r2SCAN predicts that CsVS$_{2}$O$_{6}$ (Cc) has a magnetic moment of 0.20 μB/atom. HSEsol predicts that a 2D sheet of boron nitride (BN) (uniaxial strain ε$_{xx}$ = +2.4%, x ∥ shortest lattice vector) has an ionization potential of 6.71 eV. LDA predicts that MnSnO$_{4}$ (Cmmm) has a formation energy of -1.94 eV/atom. LDA predicts that Sc$_{4}$CN$_{3}$ (Pm-3m) has a Poisson's ratio (Hill average) of 0.213, a longitudinal speed of sound in a polycrystal of 9.649 km/s, a transverse speed of sound in a polycrystal of 5.824 km/s and an elastic Debye temperature of 857.5 K.